First-principles data

Q: What does DFT (PBEsol) give for Al incorporated on the Mg sublattice in magnesium telluride [I4/mmm, no. 139] (+1.5% biaxial strain in the (001) plane, 1/16 doping)?
A: The calculated gap between filled and empty levels is 0.000 eV.